Simulation summary

At the r2SCAN level, Cl1 Nd1 O4 W1 in C2/m, #12 (remark: 4f levels left out) shows a computed least direct gap of 4.11 eV, a computed band gap with spin-orbit coupling of 3.71 eV and a computed least direct gap with spin-orbit coupling of 4.06 eV.

At the HSE06 level, CH7F5N6O2S in P-1 shows a computed least direct gap of 5.12 eV and a computed band gap with spin-orbit coupling of 5.12 eV.

At the HSE06 level, As2 Ce1 K2 O6 in P-3m1, #164 shows a computed least direct gap of 3.03 eV and a computed band gap with spin-orbit coupling of 2.95 eV.

At the HSE06 level, Ac1 Br6 In2 Tl1 in R3, #146 shows a computed least direct gap of 3.48 eV, a computed band gap with spin-orbit coupling of 3.23 eV and a computed least direct gap with spin-orbit coupling of 3.31 eV.